Simulation summary

r²SCAN run on monoclinic Al8N7P [Cm, #8], Se_{N} defect (site 1 of 7), 1 in every 14 substituted finished: theoretical ε(lowest unoccupied) − ε(highest occupied) = 0.000 eV